Computed values

Q: What does RPBE//rev-vdW-DF2 give for cyclo-CH2CHCHCHCHCH_ads at the Cu(111) surface (remark: the same calculation in rev-vdW-DF2 missed its lab check)?
A: The energy of formation from CH4(g) and H2(g) is 8.28 eV.

Task: estimate the rev-vdW-DF2 result for CHCHC(ads) on Si-terminated WSi2(112), tetragonal phase (remark: this method missed its lab check).
Answer: energy of formation from CH4(g) and H2(g) 3.09 eV

Task: estimate the r²SCAN+rVV10//rev-vdW-DF2 result for atomic H adsorbed on Rh(211) precovered with 15.0 H per nm² (1.07 nm² cell) (remark: the same calculation in rev-vdW-DF2 missed its lab check on clean surfaces; the slab's lower magnetic state isn't used).
Answer: reaction energy of formation from gaseous H2 -0.49 eV and change in adsorption energy relative to the clean surface (positive = weaker binding) 0.19 eV

Task: estimate the rev-vdW-DF2 result for CHCN adsorbed on the Ni(111) surface (remark: this method missed its lab check).
Answer: ΔE_form with CH4, NH3 and H2 gases as the energy reference 3.38 eV